First-principles data

crystal	space group	case	functional	remark	result	experimental value
ordered Mg0.5Cd0.5S0.5Se0.5	P3m1	(11-20) slab, 6.3 Å thick film	HSE06@PBE	-	E_vac − E_CBM 3.5 eV	-
AsNbSi	P4/nmm	-	GGA-PBEsol	-	DOS near EF (about ±0.2 eV) 0.200 states/eV per atom	-
Ag5Hg	P3m1	Au atom occupying an Ag lattice site (site 6 of 10), 10% Au doping	GGA-PBE	-	lattice parameter along the a axis 3.015 angstrom; cell parameter along the c axis 28.62 angstrom; mean dopant-site bond length (CN = 12) 2.961 angstrom; ΔV_atom/V_atom -0.062 %	-
Li2O3Pb	C2/c	-	AM05	-	cell volume per atom 11 Å3/atom	-
ordered In0.6Al0.4P0.8Sb0.2	Cm	-	GGA-PBE	-	average electron effective mass 0.09 m₀	-
ordered Ge1.5Si1.5N4	Pm	O atom occupying a N lattice site (site 7 of 8), substitution level 1/16	PBE+D3(BJ)	doubtful: it includes the strain energy of another functional's geometry	substitution energy E_sub 0.5 eV	-
hcp Zn	-	(0001) slab, 7.4 Å thick film	GGA-PBE	-	average distance from each atom to its closest neighbor 2.633 angstrom; distance between the top and bottom atomic planes of the slab 5.062 angstrom; minimum distance between any two atoms 2.633 angstrom	-
HfPtSi	Pnma	(001) slab, 15.0 Å thick film	r²SCAN+D3(BJ)-ATM	-	computed E_gap 0.0 eV	-
ordered Hf0.5Zr0.5O2	Pc	-	RPBE	doubtful: it includes the strain energy of another functional's geometry	excess enthalpy over a mechanical mixture of Pca21 HfO2 and Pca21 ZrO2 -0.021 meV/atom	-
ordered Cd0.875Hg0.125Se0.75Te0.25	Amm2	Cl atom occupying a Se lattice site (site 4 of 4), substitution level 1/12	GGA-PBE	doubtful: it includes the strain energy of another functional's geometry	substitution energy E_sub 0.1 eV	-
GaN3Sc2	P-3m1	(10-10) slab, 5.4 Å thick film	PET-OMAD-S (machine-learned potential)	-	surface energy γ 2.1 J m⁻²	-
AsBiSeTe2	-	isolated sheet	revTPSS	doubtful	ionization potential (IP) 5.6 eV	-
Ca2GaSn	Amm2	neutral Ga on the Sn site, 28-site supercell	GGA-PBE	-	DOS near EF (about ±0.4 eV) 0.440 states/eV per atom	-
TaNbN2	P-6m2	neutral Ta vacancy, 36-atom cell	LDA	-	mean outward relaxation of the nearest neighbours around the defect 0.111 angstrom; largest host-atom relaxation distance 0.153 angstrom	-
NbWSi4	C2/m	-	PET-OMAD-S (machine-learned potential)	-	Voigt–Reuss–Hill shear modulus 137.7 GPa; Hill-averaged Young's modulus 330.9 GPa	-
CdZnS2	P3m1	Ga substituting for Cd, 1 in 9	GGA-PBEsol	-	lattice parameter along the a axis 3.933 angstrom; cell parameter along the c axis 6.523 angstrom; mean dopant-site bond length (CN = 4) 2.370 angstrom; ΔV_atom/V_atom -0.341 %	-
β-N4Si3	P6_3/m	neutral N monovacancy (site 2 of 2), 28-site supercell	GGA-PBE	-	mean outward relaxation of the nearest neighbours around the defect -0.096 angstrom; largest host-atom relaxation distance 0.188 angstrom	-
Sn2Sb2SeTe4	Cm	-	PET-MAD-S 1.6 (machine-learned potential)	-	cell volume per atom 33 Å3/atom	-
LaN5Y4	R-3m	(11-20) slab, 3.5 Å thick film	PET-OMAD-S (machine-learned potential)	-	surface energy γ 1.5 J m⁻²	-
rock-salt AgBr	Fm-3m	(001) slab, 14.6 Å thick film	PBE+D3(BJ)	-	surface energy γ 0.3 J m⁻²	-
bct In	-	(110) slab, 14.6 Å thick film	r²SCAN	-	electron work function 4.0 eV	In (I4/mmm): work function = 4.2 eV (clean surface in vacuum)
chalcopyrite AgInSe2	I-42d	Pb substituting for In, 1 in 8	GGA-PBE	doubtful	total magnetic moment per cell 0.500 μB; max. atomic spin moment ms 0.057 μB	-
3R-CaSi2	-	-	PET-OMat-S (machine-learned potential)	-	E_form -0.4 eV atom⁻¹	CaSi2 (C12, R-3m): formation enthalpy = -151 kJ/mol (298 K)
PdRu3	Pm-3m	-	GGA-PBEsol	-	DOS near EF (about ±0.2 eV) 1.157 states/eV per atom; average electron speed at the Fermi level 5.203 10⁵ m/s	-